DFT results

r²SCAN+rVV10 gives a-Se-S-P (13 at.% S and 10 at.% P, balance Se) (remark: a learned potential made the glass) an average Born effective charge of P of 1.75 e, an average Born effective charge of S of -0.72 e and an average Born effective charge of Se of -0.10 e.
r²SCAN+rVV10 predicts that a-Si0.533N0.467:H (25 at.% H, 2.564 g/cc) (remark: a learned potential made the glass) has an average Born effective charge of H of -0.50 e, an average Born effective charge of N of -2.61 e and an average Born effective charge of Si of 2.60 e.